Computed values

* BaSrAuN (Cmcm): r2SCAN+rVV10 cell volume per atom 24.9 Å³ per atom
* ZnBa2Si2O7 (C2/c, No. 15): DFT (r2SCAN) vibrational free energy F_vib at T = 50 K 75 meV per atom, vibrational free energy F_vib at T = 100 K 72 meV per atom, vibrational free energy F_vib at T = 200 K 62 meV per atom, vibrational free energy F_vib at T = 298 K 43 meV per atom, vibrational free energy F_vib at T = 600 K -46 meV per atom, vibrational free energy F_vib at T = 1000 K -219 meV per atom
* In2Zn4O7 (P63/mmc, No. 194): r2SCAN+SOC (remark: The undoped crystal's own electrons and holes change the coefficient by 10 μV/K or more up to 10¹⁸ per cm³ at 900 K, and the second set's often at heavier doping and lower temperature too. Those values hang on the gap, and on giving electrons and holes the same relaxation time. r2SCAN usually makes a gap too narrow. HSE06 gives these bands a gap of 2.26 eV) intrinsic Seebeck coefficient at 600 K with DOS scattering -896 μV/K, intrinsic Seebeck coefficient at 900 K with DOS scattering -561 μV/K
* Be2La2O5 (C2/c, No. 15), hole transport: r2SCAN+SOC Seebeck coefficient (1e+18 cm⁻³ doping, 900 K) 772 μV/K, Seebeck coefficient (1e+19 cm⁻³ doping, 900 K) 574 μV/K, Seebeck coefficient (1e+20 cm⁻³ doping, 900 K) 377 μV/K, Seebeck coefficient (1e+21 cm⁻³ doping, 900 K) 188 μV/K
* Zr2TiO6 (P42/mnm), electrons: r2SCAN+SOC maximum PF/τ at room temperature 26 ×10¹⁰ W/(m K² s), maximum PF/τ at 600 K 36 ×10¹⁰ W/(m K² s), maximum PF/τ at 900 K 34 ×10¹⁰ W/(m K² s)
* V4FeCuO12 (C2, No. 5): r2SCAN+U average self-force constant of Cu 72 N/m, average self-force constant of Fe 194 N/m, average self-force constant of V 712 N/m, average self-force constant of O 235 N/m
* LiZnBO3 (P-1): DFT (r2SCAN) B–O nearest-neighbor distance 1.37 Å, Li–O nearest-neighbor distance 1.91 Å, Zn–O nearest-neighbor distance 1.91 Å
* AuP (Imma, No. 74), hole transport: HSE06+SOC Seebeck coefficient (1e+18 cm⁻³ doping, 600 K) 724 μV/K, Seebeck coefficient (1e+19 cm⁻³ doping, 600 K) 525 μV/K, Seebeck coefficient (1e+20 cm⁻³ doping, 600 K) 327 μV/K, Seebeck coefficient (1e+21 cm⁻³ doping, 600 K) 135 μV/K
* clinopyroxene NiCaGe2O6, at 600 kelvin: r2SCAN+U κph ∥ a 2.8 W m-1 K-1, lattice contribution to the b-axis thermal conductivity 2.5 W m-1 K-1, c-axis lattice thermal conductivity 3.8 W m-1 K-1
* Cd4Te3Se (P-43m, No. 215), at 300 kelvin: r2SCAN+rVV10 cubic anharmonicity of the forces at classical thermal amplitudes as a percentage of the harmonic term 24, percent of heat-carrying phonon scattering due to four-phonon processes 30, coherences' conductivity κC as a percentage of total lattice thermal conductivity 4
* Rb2Ca2Si3O9 (Pc): DFT (r2SCAN) Kurtz–Perry effective second-harmonic generation coefficient dKP 0.51 pm/V, d_max for E(2ω) ∥ E(ω) 0.81 pm/V, Miller δ 0.154 pm/V
* Nb2CaO4 (Pbcm, No. 57): DFT (r2SCAN) vibrational free energy F_vib at T = 50 K 71 meV per atom, vibrational free energy F_vib at T = 100 K 70 meV per atom, vibrational free energy F_vib at T = 200 K 64 meV per atom, vibrational free energy F_vib at T = 298 K 52 meV per atom, vibrational free energy F_vib at T = 600 K -22 meV per atom, vibrational free energy F_vib at T = 1000 K -176 meV per atom